At the r2SCAN+rVV10 level, tetrakis(dimethylamido)hafnium adsorbed on a full inhibitor layer of diethyl sulfide (bound by Et2S → C2H5S* + C2H5*; 2.5 per nm²), less one molecule per cell, on bare Ru(0001) (1.57 nm² cell) (remark: not checked against measurements) shows a molecular adsorption energy (negative if bound) of -1.27 eV.

At the ωB97M-V//r2SCAN+rVV10 level, H2 adsorbed on hydroxylated monoclinic ZrO2(-111), with 4.5 bridging OH per nm², carrying the product of O-H* + Ru(EtCp)2 → O-Ru(EtCp)* + EtCpH (1.33 nm² cell) (remark: not checked against measurements; the precursor's own reaction is doubtful) shows a molecular adsorption energy (negative if bound) of -0.22 eV.

At the optB88-vdW//r2SCAN+rVV10 level, isopropoxodimethylaluminium adsorbed on a full inhibitor layer of acetylacetone (enol) (bound by Hacac + OH* → C5H7O2* + H2O; 3.6 per nm²) on OH-terminated amorphous Al2O3 (7.2 OH nm⁻²) (1.11 nm² cell) (remark: not checked against measurements; one patch of a glass that a learned potential made; the slab has a lower form) shows a molecular adsorption energy (negative if bound) of -1.74 eV.

According to r2SCAN+rVV10, tetrakis(dimethylamido)hafnium adsorbed on a full inhibitor layer of trimethoxy(propyl)silane (bound by Si(nPr)(OMe)3 + H* → SiC5H13O2* + CH4O; 1.8 per nm²), less one molecule per cell, on TiN(111) capped by 1 ML O in the next-layer N positions, with one in three O bearing H (1.62 nm² cell) (remark: not checked against measurements) has a molecular adsorption energy (negative if bound) of -1.02 eV.